[HSE06 on r2SCAN geometries] underdense amorphous InGaZnO4 of density 5.24 g/cm³, Ga atom (bonded to 4 O; 3.67 Å from the defect) at interstitial H (charge +1; as a hydroxyl; nearest metals Ga at 2.4 Å, Zn at 2.4 Å, In at 3.1 Å, Ga at 3.3 Å and Ga at 3.3 Å) (remark: such values missed their lab check; a learned potential made the glass; the sign means little, as η is near 1): nuclear quadrupole coupling constant C_Q of ⁷¹Ga = -12.6 MHz